Formula	System	Theory	Remark	Length of the shortest adsorbate-to-surface O-Au bond [Å]	Largest O-O bond length change upon adsorption [Å]
O3 adsorbate on the clean (111) surface of gold	coverage 0.86 per nm², intact	r2SCAN+rVV10	the real surface's reconstruction is left out	2.19	0.132